First-principles data

the aqueous conversion of [Co(C2H3N3)2(H2O)4]³⁺ (octahedral, singlet, ligand bound by 2 ring N, protonated at ring N ×2) to [Co(C2H3N3)(C2H4N3)(OH)(H2O)3]³⁺ (octahedral, quintet, ligand bound by 2 ring N, protonated at ring N ×3) (balanced by liquid water; ligand, in any protonation state: 1,2,4-triazole) was studied in r2SCAN-D4/SMD//B3LYP-D4 with no outer waters (remark: not checked against measurements), where its standard ΔG at 25 °C equals 62.9 kJ mol⁻¹.